DFT results

## zinc-blende ZnTe, +1% biaxial strain in the (001) plane, other dimensions held
LDA results
hole mass (harmonic mean over directions): 0.174 m_e
energy relative to the unstrained cell: 2.002 meV/atom
mean in-plane stress, positive in tension: 1.168 GPa
observed: unstrained ZnTe (F-43m): hole mass 0.68 m_e

## wurtzite magnesium selenide
LDA results
hole mass (harmonic mean over directions): 0.469 m_e

## scheelite-type BaMoO4 (space group I41/a), at 3 GPa
LDA results
remark: doubtful
hole mass (harmonic mean over directions): 2.652 m_e

## BeCdSSe (space group P3m1, no. 156)
optB86b-vdW results
hole mass (harmonic mean over directions): 0.355 m_e
shear modulus (Hill average): 23.82 GPa
Young's modulus (Hill average): 63.19 GPa
elastic constant C11: 80.36 GPa
elastic constant C12: 42.95 GPa

## InAlN2 (space group P3m1)
PBE results
hole mass (harmonic mean over directions): 0.426 m_e

## MgZn2O3 (space group I4/mmm), -2.25% uniaxial strain along [001]
PBEsol results
hole mass (harmonic mean over directions): 1.094 m_e
energy relative to the unstrained cell: 3.224 meV/atom

## InBPSb (space group R3m, no. 160), +3% biaxial strain in the (0001) plane, other dimensions held
PBEsol results
hole mass (harmonic mean over directions): 0.115 m_e
energy relative to the unstrained cell: 19.70 meV/atom
mean in-plane stress, positive in tension: 4.750 GPa

## Sc2GaN3 (space group P-3m1, no. 164)
PBEsol results
hole mass (harmonic mean over directions): 0.629 m_e